Simulation summary

formula; system; functional; remark; distance from B to the nearest host atom [angstrom]; CN of B
excess boron atom in a-Ti35Si22N43; mean over cells, at the most stable site; r²SCAN; "a most stable site has a host atom moved to another place, and a lower one may have been missed; a learned potential made the glass"; 1.63; 6